DFT results

Ba<sub>2</sub>OSe (Pmn2<sub>1</sub>), O<sub>Se</sub> defect / r²SCAN+rVV10 with HSE06 band edges / FWHM at room temperature of the luminescence from electron capture by a centre of charge +1: 0.48 eV
Be2GeSiP4 (I-4), Ge-site Sm / r²SCAN with HSE06 band edges / number of unpaired spins in the 0 charge state (4f electrons not counted): 1 / number of unpaired spins in the -1 charge state (4f electrons not counted): 0.00
Ca<sub>3</sub>Cl<sub>2</sub>Cu<sub>2</sub>O<sub>4</sub> (001) (I4/mmm), terminated by Cl over Ca, from the bulk band edges / r2SCAN / ionization potential (IP): 5.74 eV
Cd<sub>7</sub>Te<sub>8</sub>Zn (110) (F-43m), terminated by Te over half a layer of Cd<sub>4</sub>Te<sub>2</sub> and Cd<sub>3</sub>ZnTe<sub>4</sub> / r²SCAN+rVV10 / γ<sub>surf</sub>: 0.46 J/m2
O<sub>3</sub>PdSe (001) (P2<sub>1</sub>/m), terminated by Se over 2 O, from the bulk band edges / r²SCAN+rVV10 / CBM depth below vacuum: 4.12 eV
B1 AgCl (100), terminated by AgCl over AgCl, from the bulk band edges / HSE06 / ionization potential (IP): 6.36 eV; vs experiment: AgCl (Fm-3m): ionisation energy 6 eV (photoemission threshold)
InP, Ru<sub>In</sub> defect / r²SCAN+rVV10 with HSE06 band edges / unpaired-spin count for q = +1: 0.00 / unpaired-spin count for q = 0: 1 / unpaired-spin count for q = -1: 0.00
Co2Si-type Pd<sub>2</sub>Sn, Pd–Sn antisite pair, charge: 0 / r2SCAN / energy cost of swapping two nearby atoms: 1.94 eV
CdCu<sub>2</sub>GeTe<sub>4</sub> (I-42m), Ni<sub>Cu</sub> defect, under the most favorable growth conditions for the defect / r²SCAN+rVV10 with HSE06 band edges (remark: further charges may be stable) / formation energy (charge 0, Fermi level at VBM): 0.78 eV / formation energy (charge -1, Fermi level at VBM): 1.52 eV
AgCd2InS4 (I-42m), In vacancy / r²SCAN+rVV10 with HSE06 band edges (remark: further charges may be stable) / zero-phonon transition energy for hole capture by the q = -1 defect: 0.94 eV / d<sub>FC</sub> (hole capture, initial charge state -1): 0.16 eV / luminescence peak if a centre of charge -1 captures a hole radiatively: 0.78 eV / PL band width W(300 K) for hole capture by the -1 state: 0.21 eV
As<sub>2</sub>Zn (P4<sub>3</sub>2<sub>1</sub>2), Va<sub>As</sub> defect, 8b (0.0, 0.98, 0.87) / DD-RSH-CAM / trap level E<sub>t</sub> − E<sub>v</sub> (+1/0): 0.69 eV / trap depth E<sub>c</sub> − E<sub>t</sub> (+1/0): 1.04 eV / trap level E<sub>t</sub> − E<sub>v</sub> (0/-1): 0.99 eV / trap depth E<sub>c</sub> − E<sub>t</sub> (0/-1): 0.74 eV
Ni<sub>0.75</sub>Mg<sub>0.25</sub>O (Fm-3m), randomly substituted solid solution / r²SCAN+U / heat of formation: -1.69 eV per atom
Ba<sub>3</sub>P<sub>4</sub> (110) (Fdd2), terminated by P over Ba / r²SCAN+rVV10 / γ<sub>surf</sub>: 0.65 J/m2
BaY4Si5O17 (P21/m), (100) surface, ending in 2 O over Y2O7, from the bulk band edges / HSE06 / ionization potential (IP): 7.63 eV
CaF<sub>7</sub>Nb (010) (P2<sub>1</sub>/m), terminated by F over F and CaNbF<sub>3</sub> / r2SCAN / Δz of surface F (positive away from the slab center): 0.16 Å
O<sub>5</sub>V<sub>2</sub> (Cc), Cl<sub>O</sub> defect, 4a site at (0.52, 0.16, 0.02) / r²SCAN with HSE06 band edges / PL band width W(300 K) for hole capture by the 0 state: 0.55 eV
La<sub>2</sub>Ni<sub>2</sub>O<sub>5</sub> (001) (C2/c), terminated by half a layer of O over half a layer of O and 2 Ni, from the bulk band edges / r²SCAN+U / ionization potential (IP): 5.08 eV
CrSnSe4 (C2/m) / r²SCAN+rVV10 / magnitude of m<sub>s</sub>(Cr) with SOC: 2.77 Bohr magnetons / magnitude of m<sub>s</sub>(Se) with SOC: 0.13 Bohr magnetons
rhombohedral FOY (R-3m), Va<sub>O</sub> defect / HSE06 (remark: further charges may be stable) / trap level E<sub>t</sub> − E<sub>v</sub> (+2/+1): 4.58 eV / trap depth E<sub>c</sub> − E<sub>t</sub> (+2/+1): 2.06 eV / trap level E<sub>t</sub> − E<sub>v</sub> (+1/0): 4.82 eV / trap depth E<sub>c</sub> − E<sub>t</sub> (+1/0): 1.82 eV / trap level E<sub>t</sub> − E<sub>v</sub> (0/-1): 6.06 eV / trap depth E<sub>c</sub> − E<sub>t</sub> (0/-1): 0.59 eV
4H-CSi, N<sub>i</sub>-Si<sub>C</sub> pair / r2SCAN (remark: Si_C–N_i can rearrange into a lower defect) / trap level E<sub>t</sub> − E<sub>v</sub> (+1/-1): 1.88 eV
GaMnNi<sub>2</sub> (101) (I4/mmm), terminated by Mn over Ni / r2SCAN / work function: 3.77 eV
Ba<sub>2</sub>NdO<sub>6</sub>Ru (100) (C2/m), terminated by O over 2 Ba, from the bulk band edges / HSE06 (remark: 4f levels left out) / CBM depth below vacuum: 2.07 eV
CN<sub>3</sub>O<sub>3</sub>Sc<sub>8</sub> (10-11) (R-3m), terminated by half a layer of O<sub>2</sub>N over 4 Sc / r2SCAN / azimuthally averaged tensile surface stress: -1.3 N/m
BaNb<sub>7</sub>O<sub>9</sub> (P4/mmm), dilute In impurity / r2SCAN (remark: it replaces Ba; with a chemical potential of -3.09 eV for the replaced atom) / ΔH<sub>sol</sub> (elemental solute reference): 1.59 eV
AlB2-type B<sub>2</sub>Hf (P6/mmm), dilute Cu impurity / r2SCAN (remark: it replaces B) / ΔH<sub>soln</sub> (at solute saturation): 1.14 eV / solute relaxation volume: 9.3 Å³ per solute atom
BaCaGa<sub>4</sub>O<sub>8</sub> (Imm2), Co<sub>Ga</sub> defect / r²SCAN with HSE06 band edges (remark: further charges may be stable) / FWHM at room temperature of the luminescence from electron capture by a centre of charge +1: 0.65 eV
MnRh<sub>2</sub>Sc (111) (P4/mmm), terminated by MnRh2Sc over MnRh2Sc / r2SCAN / work function: 4.07 eV
AgIn<sub>0.375</sub>Ga<sub>0.625</sub>Se<sub>2</sub> (I-42d), randomly substituted solid solution / r²SCAN+rVV10 / volume per atom: 25.6 Å³/atom
CaZn (001) (Cmcm), terminated by CaZn over CaZn / r2SCAN / azimuthally averaged tensile surface stress: 0.3 N/m
Co<sub>2</sub>Ge<sub>3</sub>Y<sub>3</sub> (100) (Cmcm), terminated by Co2Ge3Y3 over Co2Ge3Y3 / r2SCAN / azimuthally averaged tensile surface stress: 1.2 N/m
Sr3InO (Pm-3m), (110) surface, ending in 0.5 Sr (out of 2 Sr) over SrInO / r²SCAN+rVV10 / work function: 2.92 eV
CoGeMn (Pnma), dilute Hf impurity / r2SCAN (remark: it replaces Mn) / ΔH<sub>soln</sub> (at solute saturation): 0.50 eV / solute relaxation volume: 8.4 Å³ per solute atom / solute magnetic moment: -0.1 Bohr magnetons